| Compound | Space group | System | Theory | Density of states within about 0.4 eV of the Fermi level [states/eV per atom] |
|---|---|---|---|---|
| hexagonal BaRh₆Ge₄ | P6̄m2, #187 | neutral N interstitial defect, 33-atom supercell | SOGGA | 0.425 |